Simulation summary

According to r2SCAN+D3(BJ), Hf2TaSe4Te2 (C2/m) has a volume of 26 Å^3/atom.

According to PET-OMat-S (machine-learned potential), MgCePd2P2 (P-3m1) has a volume of 18 Å^3/atom.

At the DFT (LDA) level, MgYRh2Sn2 (P-3m1) shows a volume of 19 Å^3/atom.

At the PET-OMAD-S (machine-learned potential) level, Ga3NBi2 (#123) shows a volume of 20 Å^3/atom.

According to PET-OMAD-S (machine-learned potential), In2B2N3As (#160) has a volume of 13 Å^3/atom.

According to DFT-r2SCAN, RhCo2 (Fd-3m) has a volume of 12 Å^3/atom.

According to EAM (force field), Ni3CuAl2 (#156) (biaxially strained by -1.2% in the (11-20) plane) (remark: doubtful: it relaxed to a cell whose proportions differ from the given one's by over 8%) has a volume of 13 Å^3/atom.

At the DFT-r2SCAN level, Au4Ag4Pb (#139) shows a volume of 19 Å^3/atom.